Simulation summary

Zr2Mo2C3 (space group C2/m, no. 12), (001) facet
functional: DFT-r2SCAN
E_surf: 2.26 J/m2

LaIn2Bi2 (space group Cmcm, no. 63)
functional: r2SCAN+rVV10
magnetic moment per atom: 0.00 Bohr magnetons per atom

rhombohedral barium cyanamide
functional: DFT-r2SCAN
E_f: -0.89 eV per atom
experimental value: BaCN2 (phase not stated): formation enthalpy -63.6 kcal/mol (298 K)

Li4InF7 (space group F-43m, no. 216)
functional: the RPA on formation and cohesion (on r2SCAN's orbitals)
RPA atomization energy per atom: 4.11 eV per atom